Simulation summary

When Ba2PbSrO4 (Cmmm) is calculated with DFT-LDA (remark: doubtful: the cell and its end members may not have kept one structure), the formation energy referenced to the Cmmm phases of Ba3SrO4 and Pb3SrO4 is -2.812 meV per atom.